We ran r2SCAN on CsBiF₄ (C2, no. 5) and found that its enthalpy of formation is -2.75 eV/atom.
When CaSbO₃ (R-3, no. 148) is calculated with rev-vdW-DF2, the enthalpy of formation is -2.18 eV/atom.
When YGa3 (I4/mmm) is calculated with TM (remark: doubtful: it includes the strain energy of another functional's geometry), the enthalpy of formation is -0.55 eV/atom.
When RuCo2CuAl4 (R-3m) is calculated with r2SCAN-L, the enthalpy of formation is -0.50 eV/atom.
We ran r2SCAN+D3(BJ) on Au₂ClF₃ (C2, no. 5) and found that its enthalpy of formation is -0.78 eV/atom.
When Tl2AsBi (I-42d) is calculated with MACE-MPA-0 (machine-learned potential), the enthalpy of formation is 0.16 eV/atom.
When Cd₃MgO (Pm-3m, no. 221) is calculated with r2SCAN, the enthalpy of formation is -0.14 eV/atom.
When HfAs₂ (Pnma, no. 62) is calculated with PBEsol, the enthalpy of formation is -0.82 eV/atom.
When Sc₄IrCoAu₂ (R-3m, no. 166) is calculated with r2SCAN (remark: doubtful: it includes the strain energy of another functional's geometry), the enthalpy of formation is -0.76 eV/atom.
When NbFe₂Pd₈ (C2/m, no. 12) is calculated with PBEsol, the enthalpy of formation is -0.21 eV/atom.
We ran r2SCAN on ordered Hg₀.₃₇₅Zn₀.₆₂₅S₀.₇₅Te₀.₂₅ (P3m1, no. 156) and found that its enthalpy of formation is -0.56 eV/atom.
We ran MS0 on InPtAu6 (I4/mmm) and found that its enthalpy of formation is -0.11 eV/atom.
We ran r2SCAN on RuRhCo₄ (C2/m, no. 12) (remark: doubtful: it includes the strain energy of another functional's geometry) and found that its enthalpy of formation is 0.40 eV/atom.
We ran vdW-DF-C09 on MgTiZnGa (Pmmm) and found that its enthalpy of formation is -0.28 eV/atom.
We ran HSE06+D3(BJ) on NbMo₃S₂Se₆ (P-6m2, no. 187) (remark: doubtful: it includes the strain energy of another functional's geometry) and found that its enthalpy of formation is -0.84 eV/atom.
We ran mBEEF on CsBaP (P4/nmm, no. 129) and found that its enthalpy of formation is -0.85 eV/atom.